{"compound": "orthorhombic ZrTiO4", "space_group": "Pmmm", "system": "-2.4% uniaxial strain along [010]", "method": "DFT (PBEsol)", "volume [Å³/atom]": 11.4}
{"compound": "orthorhombic AuCo2Sn2", "space_group": "Pmma", "method": "MACE-MPA-0 (machine-learned potential)", "volume [Å³/atom]": 16.7}